First-principles data

Calculations on Ru on Al's site in wurtzite AlN (P63mc) (charge -1, spin 1, about C3v symmetry, nucleus: Ru with 4 N at 2.11 to 2.13 Å, part of the defect and with the most spin) with HSE06 hybrid DFT (remark: transition-metal guests' couplings missed their lab check; the ground state is unsure; the orbital term is left out, and may be large) yield a ¹⁰¹Ru Fermi-contact hyperfine parameter of 53.1 MHz and a ¹⁰¹Ru uniaxial hyperfine parameter (A∥ − A_iso)/2 of 29.9 MHz.